KAgO2 (Pmmm) was studied in r²SCAN shifted to the HSE06 gap, where its theoretical onset energy in excess of the band gap E_g equals 0.96 eV, its photon energy at which the direct absorption coefficient reaches 10 μm⁻¹ equals 3.60 eV, its direct optical absorption coefficient α at λ = 589 nm equals 0.00 per μm and its photovoltaic efficiency limit of a 0.5 μm film from direct optical transitions equals 2.7 %.

the lanthanum nickel platinum silicide La2NiPtSi4 (Amm2) was studied in r2SCAN, where its stiffness coefficient c11 equals 176 GPa, its stiffness coefficient c12 equals 73.1 GPa, its stiffness coefficient c13 equals 84.0 GPa, its stiffness coefficient c22 equals 179 GPa, its stiffness coefficient c23 equals 77.3 GPa and its stiffness coefficient c33 equals 199 GPa.

Ba5Cr3O12F (P63) was studied in r²SCAN+U, where its principal EFG component V_zz at the Cr site equals 9.41 ×10²¹ V/m², its Cr-site field-gradient asymmetry parameter equals 0.20, its magnitude of C_Q(Cr) equals 34.1 MHz, its highest ν_NQR(Cr) equals 17.2 MHz, its principal EFG component V_zz at the F site equals -0.164 ×10²¹ V/m² and its F-site field-gradient asymmetry parameter equals 0.00.

Within r2SCAN, the calcium ruthenium fluoride Ca2RuF8 (C2/m) is found to have a stiffness coefficient c11 of 137 GPa, a stiffness coefficient c12 of 27.7 GPa, a stiffness coefficient c13 of 60.2 GPa, a stiffness coefficient c22 of 133 GPa, a stiffness coefficient c23 of 44.6 GPa and a stiffness coefficient c33 of 128 GPa.

Within r2SCAN, intermetallic TiV4Ga (Cmmm) is found to have a bare conduction-electron plasma energy E_p of 2.05 eV, a minimum Drude plasma frequency over polarization directions of 1.88 eV, a lowest plasmon energy of 18.95 eV, a fraction of incident sunlight absorbed by an opaque specimen of 42 %, a light transmittance τ_v of a 10 nm layer of 20 % and a bandwidth of hyperbolic dispersion of 0.00 eV.

Within r2SCAN, EuRuTeO6 (P-31c) is found to have a PDOS(E_F) of europium 5d orbitals per eV per atom of Eu of 0.022, a PDOS(E_F) of europium 4f orbitals per eV per atom of Eu of 2.92, a PDOS(E_F) of ruthenium 4d orbitals per eV per atom of Ru of 1.18, a PDOS(E_F) of tellurium 5s orbitals per eV per atom of Te of 0.017, a PDOS(E_F) of tellurium 5p orbitals per eV per atom of Te of 0.020 and a PDOS(E_F) of oxygen 2p orbitals per eV per atom of O of 0.078.

Within r²SCAN+rVV10, FrCeCdTe3 (Cmcm) is found to have a normalized first moment of the occupied Te 5s projected density of states about the VBM of -10.82 eV, a n(Te 5p) per atom summed over filled states of 4.8 and a normalized first moment of the occupied Te 5p projected density of states about the VBM of -2.14 eV.

Within r2SCAN, Ba2PdScO6 (Fm-3m) is found to have a lightness in the CIE L*a*b* color space of 54, a CIE a* of -1, a colour coordinate b* of -7 and a C* of 7.

NbRhPt4 (C2/m) was studied in r2SCAN, where its atomic volume equals 15.3 Å3/atom.

Within r2SCAN, CrCoRh2 (I4/mmm) is found to have a n(Cr 3d) per atom summed over filled states of 4.9, a centre of gravity of the occupied Cr 3d states with respect to the Fermi energy of -2.31 eV, a n(Co 3d) per atom summed over filled states of 7.6, a centre of gravity of the occupied Co 3d states with respect to the Fermi energy of -2.97 eV, a n(Rh 4d) per atom summed over filled states of 8.3 and a centre of gravity of the occupied Rh 4d states with respect to the Fermi energy of -3.01 eV.

Within r2SCAN, KCu3F8 (C2/m) is found to have a ΔH_f of -2.00 eV atom⁻¹.

Within r2SCAN, the zirconium rhodium germanide Zr4Rh7Ge6 (Im-3m) is found to have an absorption cross section per particle volume (C_abs/V) for a small sphere immersed in water, 400 to 700 nm of 11 μm²/μm³ and an absorption cross section per particle volume (C_abs/V) for a small sphere immersed in water, 700 to 1350 nm of 2.6 μm²/μm³.